Calculated properties

formula  symmetry  case  method  remark  result  measured
YIr2In  P63/mmc  +4.5% uniaxial strain along [1-100], other dimensions held  MS-B86bl  doubtful: the average over energy may be far from the value at the Fermi level itself, and can even change the other way  density of electronic states g(E) within roughly 0.2 eV on either side of the Fermi level 0.993 states/eV per atom  -
beta-lithium nitride  -  strained +1.5% in shear between [11-20] and [1-100]  RS-DDH  -  calculated bandgap 2.58 eV  unstrained Li3N (P6/mmm): band gap 2.2 eV (300 K)
L12 Fe3Ga  -  magnetic configuration: parallel  DFT-HSE06  -  calculated bandgap 0.00 eV  -
FeIr4Mg3  P4/mmm, No. 123  -  DFT-PBEsol  -  density of electronic states g(E) within roughly 0.2 eV on either side of the Fermi level 0.657 states/eV per atom; spin polarization ratio near the Fermi energy 41.38 %; G_H 90.86 GPa; Young's modulus (Voigt–Reuss–Hill average) 233.0 GPa; elastic stiffness constant C11 328.9 GPa; elastic stiffness constant C12 76.40 GPa  -